rev-vdW-DF2 gives the formation of HCO* and H* from HCHO* on the Ir(111) slab with Cp preadsorbed at a surface density of 1.9 nm⁻² (supercell area of 1.61 nm²) (remark: this method missed its lab check on clean surfaces' barriers; the layer has a lower arrangement that the search missed; the saddle is mainly another motion than the bond's breaking; the clean surface's cell may differ in width; the clean surface's value is doubtful) a change in apparent activation energy relative to the clean surface, both measured from the gas phase of 0.01 eV. optB88-vdW//rev-vdW-DF2 gives the reaction CH3CH2OH* → CH3CH2O* + H* on Rh(111) precovered with 1.9 acac per nm² (1.57 nm² cell, acac: acetylacetonate) (remark: the same calculation in rev-vdW-DF2 missed its lab check on clean surfaces' barriers; the barrier may be too high, as the path starts above the reactants' lowest state; the clean surface's cell may differ in width) a change in apparent activation energy relative to the clean surface, both measured from the gas phase of -0.01 eV. optB88-vdW//rev-vdW-DF2 predicts that the splitting of surface-bound SiH4 into adsorbed SiH3 and one hydrogen adatom on the silicon-terminated (110) face of Mo3Si precovered with 6.7 iodine atoms per square nanometer (supercell area of 1.35 nm²) (remark: the same calculation in rev-vdW-DF2 missed its lab check on clean surfaces' barriers; the layer rearranges into a higher form than its reference, and a lower one may exist; it binds differently on the clean surface) has a change in apparent activation energy relative to the clean surface, both measured from the gas phase of 1.85 eV. r²SCAN+rVV10//rev-vdW-DF2 gives the reaction Si2H6* → 2 SiH3* on Si-terminated tetragonal WSi2(112) precovered with 12.9 O per nm² (1.24 nm² cell) (remark: the same calculation in rev-vdW-DF2 missed its lab check on clean surfaces' barriers; the surface itself rearranges; may include a further rebuilding of the surface; only an estimate, as no saddle converged; it binds differently on the clean surface) a change in apparent activation energy relative to the clean surface, both measured from the gas phase of 2.39 eV.